Formula & Case & Method & Remark & Quadrupole coupling C_Q of ¹⁷O [MHz] \\
\hline
amorphous phase of InGaZnO4 (3 K/ps quench) & O atom (bonded to 2 Ga and 1 Zn; 3.71 Å from the defect) at interstitial H (charge -1; as H on metal; nearest metals Zn at 1.6 Å, Zn at 1.8 Å, Ga at 2.8 Å, Ga at 3.0 Å and In at 3.1 Å) & LAK on r2SCAN geometries & such values missed their lab check; a learned potential made the glass; usually not the lowest form at this charge & 4.28 \\